GGA-PBEsol predicts that FeN4 (P-1) ((001) in-plane biaxial strain of -2%) has a net magnetic moment μ of 0.03 μ_B/atom.
r2SCAN+D3(BJ) predicts that MgV2Br6 (C2/m) (remark: not the ground state) has a net magnetic moment μ of 0.67 μ_B/atom.
r²SCAN gives Fe3Cu3Sb2As (P-6) (remark: not the ground state) a net magnetic moment μ of 1.01 μ_B/atom.
AM05 predicts that MnAu2 (Immm) has a net magnetic moment μ of 1.34 μ_B/atom. Experimentally, MnAu2 (tetragonal, I4/mmm) has a saturation moment per atom of 1.13 μB (in a saturating field, field-induced ferromagnetic state, fields up to 300 kOe, pulsed-field magnetization).
BEEF-vdW gives Pt7Ni2 (P-31m) (at 2.5 GPa) a net magnetic moment μ of 0.41 μ_B/atom.
GGA-PBEsol gives Cs2KMoBrF5 (I4mm) (+1.5% biaxial strain in the (001) plane) a net magnetic moment μ of 0.30 μ_B/atom.
HSE predicts that Fr2RhF5 (P4/mmm) (-3% biaxial (001) strain at constant perpendicular cell length) has a net magnetic moment μ of 0.00 μ_B/atom.
PBEsol+SOC gives Sr2CoZnO2Se2 (P3m1) (remark: not the ground state) a net magnetic moment μ of 0.37 μ_B/atom.